| Crystal | Space group | Case | Theory | DOS within ~0.2 eV of EF [states/eV per atom] |
|---|---|---|---|---|
| Sc4Ag2CuAl(11-20) slab | R-3m, No. 166 | 7.1 Å film | r2SCAN | 0.869 |
| TiV5 | Cmmm | (100) surface, 4.3 Å film | LDA | 1.207 |